{"formula": "Al2O3 on InGaZnO4 (both amorphous)", "case": "Ga atom (bonded to 4 O at 1.77 to 1.94 Å; 2.7 Å from the defect's centre; 0.5 Å into the amorphous InGaZnO4 from the interface) at an O vacancy (charge +2; 0.2 Å into the amorphous InGaZnO4 from the interface) in a stack", "xc": "PBEsol ΔSCF on HSE06 geometries", "remark": "atoms' shifts narrowly missed their lab check; one small model of the interface; includes a wider rearrangement of the stack", "final-state (screening) part of the Ga 2p shift (relative to the same atom without the defect) [eV]": 0.01}